Calculated properties

Calculations on V₂WRh (P4/mmm, tetragonal) with DFT (LDA) yield a density of states within about 0.2 eV of the Fermi level of 1.070 states/eV per atom. Calculations on the CaPb(101) surface (P4/mmm, tetragonal) (11.2 Å thick film) with DFT-HSE06 (remark: doubtful) yield a density of states within about 0.2 eV of the Fermi level of 0.433 states/eV per atom. Calculations on the (11-20) surface of CaMn2Sb2 (P-3m1) (8.3 Å film) with DFT (LDA) (remark: not the ground state) yield a density of states within about 0.2 eV of the Fermi level of 1.025 states/eV per atom, a spin polarisation near the Fermi level of -23.75 % and a largest spin moment on one atom of 3.610 μB. Calculations on the Ta₄Al₂CN(112̄0) surface (P3̄m1, trigonal) (6.0 Å thick film) with DFT-r2SCAN yield a density of states within about 0.2 eV of the Fermi level of 0.591 states/eV per atom. With r2SCAN+rVV10, we obtain for CoPtCu (P4mm, tetragonal) a density of states within about 0.2 eV of the Fermi level of 0.641 states/eV per atom, a spin polarisation near the Fermi level of -46.79 % and a largest spin moment on one atom of 2.101 μB. Calculations on the (101) surface of Gd2CoAl4Ge2 (I4/mmm) (8.0 Å film) with vdW-DF2 yield a density of states within about 0.2 eV of the Fermi level of 0.698 states/eV per atom, a spin polarisation near the Fermi level of -15.78 % and a largest spin moment on one atom of 6.810 μB. Calculations on the Sc₆Cu₅Zn(010) surface (Cmmm, orthorhombic) (6.8 Å thick film) with DFT-PBEsol (remark: doubtful) yield a density of states within about 0.2 eV of the Fermi level of 0.964 states/eV per atom. Calculations on Ti3FeIr2 (P4/mmm) with HSE12 yield a density of states within about 0.2 eV of the Fermi level of 0.298 states/eV per atom. With DFT-r2SCAN, we obtain for the Co₄PdNi₃(010) surface (C2/m, monoclinic) (3.8 Å thick film) a density of states within about 0.2 eV of the Fermi level of 0.757 states/eV per atom and a largest spin moment on one atom of 2.146 μB. With DFT (LDA), we obtain for the PtPd₂Te₆(112̄0) surface (R3̄, rhombohedral) (10.5 Å thick film) a density of states within about 0.2 eV of the Fermi level of 0.510 states/eV per atom. Calculations on YbRu₂Si₂ (I4/mmm, tetragonal) with DFT (LDA) yield a density of states within about 0.2 eV of the Fermi level of 0.370 states/eV per atom. With BLYP, we obtain for ScRh₂Si₂ (I4/mmm, tetragonal) a density of states within about 0.2 eV of the Fermi level of 0.449 states/eV per atom. Calculations on the (101) surface of BaYCo4P4 (P4/mmm) (10.6 Å film) with DFT-PBEsol yield a density of states within about 0.2 eV of the Fermi level of 0.611 states/eV per atom. With DFT (LDA), we obtain for the Pt₂PdGe₄(112̄0) surface (R3̄m, rhombohedral) (9.9 Å thick film) a density of states within about 0.2 eV of the Fermi level of 0.415 states/eV per atom. With rVV10, we obtain for a sheet of PVS4 (C2/m) (1 layer) a density of states within about 0.2 eV of the Fermi level of 0.437 states/eV per atom, a spin polarisation near the Fermi level of 11.56 % and a largest spin moment on one atom of 0.291 μB. With DFT-PBEsol, we obtain for the (001) surface of NiCuAl (Cmcm) (9.5 Å film) a density of states within about 0.2 eV of the Fermi level of 0.422 states/eV per atom. Calculations on the Ag₄CuAl₃(110) surface (P2/m, monoclinic) (4.9 Å thick film) with N12 yield a density of states within about 0.2 eV of the Fermi level of 0.338 states/eV per atom. With DFT-PBEsol, we obtain for the TiNbMoCo(100) surface (Imm2, orthorhombic) (11.1 Å thick film) a density of states within about 0.2 eV of the Fermi level of 1.218 states/eV per atom. With DFT-PBEsol, we obtain for a (100) slab of SrIrNiSb₂ (≈11-Å-thick layer, indices in the ordered crystal's lattice basis) a density of states within about 0.2 eV of the Fermi level of 0.655 states/eV per atom. With BEEF-vdW, we obtain for the Pt₅Cu(010) surface (Cmmm, orthorhombic) (17.4 Å thick film) a density of states within about 0.2 eV of the Fermi level of 1.180 states/eV per atom. Calculations on a (100) slab of ScAuAg (thickness ≈ 9 Å, Cu substituted for the outermost Ag) with DFT-HSE06 yield a density of states within about 0.2 eV of the Fermi level of 0.407 states/eV per atom. With TM, we obtain for Ti₄AlSb (C2/m, monoclinic) a density of states within about 0.2 eV of the Fermi level of 0.865 states/eV per atom. With optB88-vdW, we obtain for the Pt₂CuZn(112̄0) surface (R3̄m, rhombohedral) (5.5 Å thick film) a density of states within about 0.2 eV of the Fermi level of 0.598 states/eV per atom. With MVS, we obtain for the TiTaNb₂N₄(110) surface (P4mm, tetragonal) (10.8 Å thick film) a density of states within about 0.2 eV of the Fermi level of 0.358 states/eV per atom.